{"compound": "HfZrO4", "space_group": "P21/m", "system": "-0.5% biaxial strain in the (010) plane", "method": "PET-MAD-S 1.6 (machine-learned potential)", "total energy per atom referenced to zero strain [meV/atom]": 0.523, "average in-plane normal stress (+ tensile, − compressive) [GPa]": -1.538}